Calculations on BaCuTeO4 (Cc, #9) with r2SCAN+rVV10 yield a max. atomic moment of 0.57 μ_B, a magnetization of 0.00 T and an energy of the lowest non-ferromagnetic order relative to the ferromagnetic state of -38 meV per magnetic atom.
With r2SCAN+U, we obtain for FeMoO(PO4) (C2/c) a max. atomic moment of 3.47 μ_B, a magnetization of 0.00 T and an energy of the lowest non-ferromagnetic order relative to the ferromagnetic state of -29 meV per magnetic atom.
Calculations on Ag2PdBr6 (Fddd, #70) with DFT-r2SCAN yield a formation energy of -0.4 eV per atom.
With DFT-PBE, we obtain for Li3Si (R-3m, #166) a density of 1.40 g/cm³, a formation energy ΔEcp relative to the most competing phases of 0 meV per atom, a cohesion energy of 2.61 eV per atom and a total DOS at the Fermi energy of 0.15 per eV per atom.
Calculations on PtAu2In4Al2 (P-3m1, #164) with DFT-r2SCAN yield a volume per atom of 21 Å^3/atom.
Calculations on Ca2FeZrO6 (P21/c, #14) with r2SCAN+U yield a max. atomic moment of 3.39 μ_B, a magnetization of 0.00 T, an absolute value of the spin polarization at EF of 0.0 % and an energy of the lowest non-ferromagnetic order relative to the ferromagnetic state of -5.6 meV per magnetic atom.
Calculations on CsBeF3 (Pnma, #62) with DFT-HSE06 yield a theoretical direct gap Eg^dir of 8.98 eV.
Calculations on LiYZrO4 (Pbcm) with DFT-r2SCAN yield a density of 4.59 g/cm³, a formation energy ΔEcp relative to the most competing phases of 78 meV per atom and a cohesion energy of 6.64 eV per atom.
Calculations on SrRh3Cd2 (P6/mmm, #191) with DFT-r2SCAN yield a theoretical bandgap energy of 0.0 eV.
With r2SCAN+rVV10, we obtain for Rb3NiO2 (P42/mnm, #136) a theoretical direct gap Eg^dir of 0.83 eV.
With DFT-r2SCAN, we obtain for AuPb2 (I4/mcm) a bulk elastic modulus of 63 GPa.
Calculations on CoI2 (Pnnm) with r2SCAN+U+rVV10 yield a volume per atom of 30 Å^3/atom.
With DFT-PBE, we obtain for SmRu2SiN (Cmcm, #63) a shear modulus G of 76 GPa and an E-modulus of 202 GPa.
Calculations on Ba2HfO4 (I4/mmm, #139) with DFT-r2SCAN yield a volume per atom of 17 Å^3/atom.
Calculations on NiH (F-43m) with DFT-r2SCAN yield a volume per atom of 7 Å^3/atom.
With DFT-r2SCAN, we obtain for AgHgSBr (P2/m, #10) a theoretical bandgap energy of 1.5 eV.
With DFT-PBE, we obtain for LiBaSmSe3 (Cmcm, #63) a formation energy of -1.8 eV per atom.
With DFT-PBE, we obtain for CaCrF5 (C2/c, #15) a formation energy of -3.2 eV per atom.
Calculations on ZrGe3Se3S2 (P3m1, #156) with r2SCAN+rVV10 yield a theoretical bandgap energy of 0.0 eV.
With DFT-r2SCAN, we obtain for BaRu2O6 (P-31m, #162) a volume per atom of 15 Å^3/atom.
With DFT-r2SCAN, we obtain for Li2Gd2InSn (P-6m2) a net magnetization of 2.5 μ_B/atom.
Calculations on Rb2CuSbSe4 (P21/m, #11) with DFT-r2SCAN yield a density of 4.01 g/cm³, a formation energy ΔEcp relative to the most competing phases of 63 meV per atom and a cohesion energy of 2.97 eV per atom.
With PBEsol, from the elastic constants, we obtain for CdPoO3 (Cc, #9) a compressional wave speed in the polycrystal of 3.52 km/s, a polycrystalline transverse sound velocity of 1.36 km/s and a Debye characteristic temperature from elastic data of 168 K.
Calculations on ordered In0.5Al0.5Sb (I-42d, #122) with r2SCAN+rVV10 yield a density of 5.05 g/cm³, a formation energy ΔEcp relative to the most competing phases of -1 meV per atom and a cohesion energy of 3.22 eV per atom.
With r2SCAN+rVV10, we obtain for PbTcI2Cl4 (P-1, #2) a density of 4.86 g/cm³ and a cohesion energy of 3.12 eV per atom.
With DFT-HSE06, we obtain for LiTl2LuF6 (Fm-3m, #225) a theoretical bandgap energy of 5.6 eV.
With r2SCAN+rVV10, we obtain for Sr(OH)2·H2O (Cm, #8) a volume per atom of 9 Å^3/atom.
With DFT-r2SCAN, we obtain for SrIrIn2 (Cmcm, #63) a bulk elastic modulus of 61 GPa.
Calculations on Sr2PCl (C2/m, #12) with DFT-r2SCAN yield a net magnetization of 0.0 μ_B/atom.
With r2SCAN+U, we obtain for BaCo2O4 (P21, #4) a theoretical direct gap Eg^dir of 1.64 eV.
Calculations on CsCd2Zn2Sb3 (P63/mmc) with r2SCAN+rVV10 yield a volume per atom of 31 Å^3/atom.
Calculations on La4BiO4I (C2/m, #12) with r2SCAN+rVV10 yield a density of 6.95 g/cm³, a formation energy ΔEcp relative to the most competing phases of 27 meV per atom and a cohesion energy of 6.34 eV per atom.